DFT results

According to SevenNet-l3i5 (machine-learned potential), V$_{6}$Mo$_{5}$In in Immm, #71 has a bulk modulus of 242 GPa. According to HSE12s, Ag$_{4}$Al$_{3}$ in C2/m, #12 has a density of states within about 0.2 eV of the Fermi level of 0.260 states/eV per atom. According to DFT (LDA), the (010) SrTaF$_{7}$ surface in P2$_{1}$/m, #11 (7.2 Å thick layer) has an ionization energy of 9.57 eV. According to TM, a two-dimensional crystal of Li$_{2}$HfBr$_{6}$ in P$\bar{3}$1m, #162 (1 monolayer) (remark: doubtful: it includes the strain energy of another functional's geometry) has a formation energy of -1.68 eV/atom. According to SOGGA, Ti$_{4}$Mn$_{4}$Co$_{4}$Sn$_{3}$Ge in P$\bar{4}$3m, #215 has a volume of 13.0 Å³/atom. At the rMS-RPBEl level, AgNi2GaF8 in Cmmm shows a largest spin moment on one atom of 1.746 μB. According to DFT (LDA), the (100) PtAu$_{3}$In$_{2}$ surface in C2/m, #12 (6.3 Å thick layer) has a work function of 4.57 eV. At the vdW-DF3-opt2 level, AuHS in Aem2 shows a formation energy of -0.15 eV/atom. At the hybrid DFT (HSE06) level, the (100) WPd$_{2}$ surface in Immm, #71 (6.9 Å thick layer) shows a density of states within about 0.2 eV of the Fermi level of 0.524 states/eV per atom. At the DFT (r2SCAN) level, the (100) surface of Mn2Ga5 in P4/mbm (4.3 Å film) shows a density of states within about 0.2 eV of the Fermi level of 0.616 states/eV per atom, a spin polarisation near the Fermi level of -18.94 % and a largest spin moment on one atom of 3.163 μB. According to DFT (r2SCAN), Ca6AlFeO2 in Fm-3m has a bulk modulus of 53 GPa. According to rMS-RPBEl, AuCu$_{5}$ in Cmmm, #65 has a density of states within about 0.2 eV of the Fermi level of 0.296 states/eV per atom. At the hybrid DFT (HSE06) level, the (11-20) surface of SrVZnF6 in P312 (10.8 Å film) shows a mean distance to the nearest neighbour of 2.058 Å, a distance between the film's outermost nuclei of 9.969 Å and a shortest distance between two atoms of 1.908 Å. At the hybrid DFT (HSE06) level, the (001) V$_{2}$TiO$_{5}$ surface in Cmcm, #63 (9.7 Å thick layer) shows a surface energy of 1.15 J/m2. According to HISS, the (100) Na$_{2}$ZnPH surface in P2$_{1}$/m, #11 (12.0 Å thick layer) has an electron affinity of 0.87 eV. According to r2SCAN+D3(BJ)-ATM, the (100) AlB$_{2}$N$_{2}$P surface in I$\bar{4}$m2, #119 (8.9 Å thick layer) has an electron affinity of 3.70 eV. At the PET-OMat-S (machine-learned potential) level, Sn substituting for Zr in ZrGe2O6 in C2/c (1 in 4) shows a substitution energy of 5.81 eV. According to DFT-PBEsol, PtNiCu$_{2}$ in I$\bar{4}$m2, #119 (remark: doubtful: a missing or small moment may come from starting with too little spin, or none) has a density of states within about 0.4 eV of the Fermi level of 1.224 states/eV per atom. At the hybrid DFT (HSE06) level, a thin film exposing the (001) face of BaMgS$_{2}$ (~9 Å thick, indexed on the ordered crystal's axes) shows a calculated band gap of 3.17 eV. At the DFT-PBEsol level, the neutral C interstitial (C$_\text{i}$) in WPtAl in I$\bar{4}$m2, #119 (24-atom supercell) shows a density of states within about 0.4 eV of the Fermi level of 0.518 states/eV per atom. According to PBEsol+SOC, Cr$_{2}$Cu$_{2}$SbS$_{6}$ in C2/m, #12 has a largest spin moment on one atom of 2.683 μB and a largest orbital moment on one atom, in size of 0.026 μB. According to DFT-PBEsol, NaHf$_{2}$ZrO$_{6}$ in Cm, #8 has a density of states within about 0.4 eV of the Fermi level of 0.284 states/eV per atom. According to OFR2, Mn substituting for Zr in rock-salt ZrC in Fm-3m (1 in 16) has a density of states within about 0.4 eV of the Fermi level of 0.156 states/eV per atom, a spin polarisation near the Fermi level of 0.77 %, a net spin moment of the cell of 2.853 μB and a largest spin moment on one atom of 2.732 μB. At the SOGGA level, the (10$\bar{1}$0) Pb$_{4}$S$_{2}$SeTe surface in R$\bar{3}$m, #166 (3.7 Å thick layer) shows a calculated band gap of 0.60 eV. According to DFT-PBEsol, Fe$_{2}$CoNi$_{4}$ in R3m, #160 has a lowest optical phonon at the zone centre (negative if imaginary) of 53.55 cm⁻¹. According to DFT-PBEsol, a neutral I-on-Pb antisite (IPb) in CsPbI$_{3}$ in Cmcm, #63 (30-atom cell, chemical potentials of the pure elements) (remark: doubtful: the cell, or its vacuum, may be too small for this result) has a formation energy of 2.32 eV. At the r2SCAN+SOC level, La$_{2}$Pd$_{4}$As$_{3}$Te in P$\bar{4}$m2, #115 (remark: doubtful: it includes the strain energy of another functional's geometry) shows a formation energy of -0.94 eV/atom. At the HISS level, the (11$\bar{2}$0) RbCoBiCl$_{6}$ surface in P312, #149 (6.7 Å thick layer) shows a net magnetic moment of 0.33 μB/atom. At the hybrid DFT (HSE06) level, Ag$_{2}$Cu$_{5}$Al$_{5}$ in P3m1, #156 shows a formation energy of -0.02 eV/atom. At the PET-MAD-S 1.6 (machine-learned potential) level, the (11$\bar{2}$0) CsBrF$_{6}$ surface in R$\bar{3}$m, #166 (11.5 Å thick layer) shows a surface energy of 0.13 J/m2. At the MS0 level, Ca substituting for K (CaK) (14-fold site) in K$_{3}$Sb$_{2}$ in C2/c, #15 (substituted fraction x = 1/18) (remark: doubtful: the average over energy may be far from the value at the Fermi level itself, and can even change the other way) shows a density of states within about 0.4 eV of the Fermi level of 0.611 states/eV per atom. According to r2SCAN+rVV10, the (11$\bar{2}$0) CsScS$_{2}$ surface in P6$_{3}$/mmc, #194 (3.8 Å thick layer) has a calculated band gap of 3.12 eV.